According to r2SCAN+D3(BJ)-ATM, the Te(I) defect in monoclinic H6AlO4I in C2/c (1 in 4) has a M_tot per cell of 1 Bohr magnetons and a maximum atom-resolved spin moment of 0.449 Bohr magnetons.
At the HSE06 level, the Mo(Cr) defect in cubic Rh3Cr in Pm-3m (1 in 8) shows a density of states within about 0.4 eV of the Fermi energy of 0.738 states/eV per atom, a DOS spin polarization near EF of 22.77 %, a M_tot per cell of 14.72 Bohr magnetons and a maximum atom-resolved spin moment of 3.332 Bohr magnetons.
According to SOGGA, a tetragonal Al3CuNiCo(1 1 0) slab in P4mm (6.1 Å film) has a workfunction of 4.77 eV.
At the LDA level, V4CoOs3 in Im-3m shows a magnetocrystalline anisotropy energy E_MCA (positive favors an easy axis) of 0.000 meV atom⁻¹, a Ku of 0.000 MJ/m³, an element-resolved orbital moment for the most magnetic element of 0.059 Bohr magnetons, a mixing energy relative to VCo and VOs in the Pm-3m structure of -11.56 meV atom⁻¹, a Poisson's ratio νH in the Hill approximation of 0.344 and a longitudinal sound speed in the polycrystalline material of 5.734 km s⁻¹.